DFT results

HSE06 predicts that hydrogen interstitial defect in amorphous In-Ga-Zn oxide of metal composition In:Ga:Zn = 1:3:2 (remark: a learned potential made the glass; the activation energy is too high, to judge by measurements) has a spread (σ) between samples of the long-range migration energy barrier from the most stable site, charge +1 of 0.22 eV.
HISS gives V_O in a-Ga2O3 (remark: a learned potential made the glass; not checked against measurements) a spread (σ) between samples of the long-range migration energy barrier from the most stable site, charge +2 of 0.31 eV.
DD-PBE0 gives vacant O site in amorphous Ga–Zn oxide (Ga:Zn = 5:1) (remark: a learned potential made the glass; not checked against measurements) a spread (σ) between samples of the long-range migration energy barrier from the most stable site, charge +2 of 0.25 eV.